r²SCAN+rVV10 gives C11H11ClN4O2 [Cc] a N 2p electron count per atom (filled states) of 3.6, an occupied N 2p band center relative to the valence band maximum of -5.28 eV, a Cl 3p electron count per atom (filled states) of 5.1 and an occupied Cl 3p band center relative to the valence band maximum of -3.49 eV.

r²SCAN+rVV10 gives LiBaLuSe3 [Cmcm] an E_above_hull of 0.0 meV per atom, an atomization energy per atom of 4.85 eV per atom and a density of 6.07 g/cm^3.

r²SCAN gives tetragonal La2Ni3P4Ru [P-4m2] a formation energy from the elements of -1.04 eV per atom.

r²SCAN gives Y2NiIr4Ga3 [P-4m2] a N(E_F) with SOC of 0.53 per eV per atom.

r²SCAN predicts that PrAs2 [P21/c] has an average Pr Bader charge of 1.66 e and an average As Bader charge of -0.83 e.

r²SCAN+rVV10 predicts that monoclinic FeNi3Se8 [C2/m] has a Ni-3d N(E_F) per eV per Ni atom of 0.41, a Fe-3d N(E_F) per eV per Fe atom of 1.25 and a Se-4p N(E_F) per eV per Se atom of 0.30.

r²SCAN predicts that La2Pt4In3Si [P-4m2] has a bulk resistivity times mean free path along the axis where the product is largest of 31.0 ×10⁻¹⁶ Ω m².

r²SCAN gives SrPtGa2Si [Imm2] a Si 3p electron count per atom (filled states) of 3.1 and a centroid of the occupied Si 3p PDOS (E_F = 0) of -3.54 eV.

r²SCAN+rVV10 gives triclinic Cl8CsH2Re [P-1] an energy separation to the next valence band of the same spin of 0.03 eV.

r²SCAN predicts that monoclinic Ca5LaS6 [C2/m] has a real dielectric function ε_1(633 nm) of 3.0 and an imaginary part of the dielectric function at 633 nm of 0.31.

r²SCAN+rVV10 predicts that orthorhombic Fr2ScTe3 [Cmcm] has a volume per atom of 44.4 Å³/atom.

r²SCAN gives monoclinic Ag4Al7 [C2/m] a bulk resistivity times mean free path along the axis where the product is largest of 13.6 ×10⁻¹⁶ Ω m².

r²SCAN+rVV10 gives monoclinic As2SiTe3Y6 [C2/m] a centroid of the occupied As 4p PDOS (E_F = 0) of -3.23 eV, a Te 5s electron count per atom (filled states) of 1.6, a centroid of the occupied Te 5s PDOS (E_F = 0) of -12.39 eV, a Te 5p electron count per atom (filled states) of 4.6 and a centroid of the occupied Te 5p PDOS (E_F = 0) of -4.02 eV.

HSE gives tetragonal Hg2I2PbS2 [P4/mbm] a calculated VBM–CBM gap of 2.28 eV.

r²SCAN predicts that tetragonal CuIr6Ru [P4/mmm] has a zz component of the Ru electric-field-gradient tensor in its principal axis system of -0.68 ×10²¹ V/m², an electric field gradient asymmetry η at the ruthenium nucleus of 0.00, a magnitude of C_Q(Ru) of 7.62 MHz, a highest ν_NQR(Ru) of 2.28 MHz, a zz component of the Cu electric-field-gradient tensor in its principal axis system of 1.75 ×10²¹ V/m² and an electric field gradient asymmetry η at the copper nucleus of 0.00.

r²SCAN+U gives hexagonal F9RbV3 [P6/mmm] a volume per atom of 14.7 Å³/atom.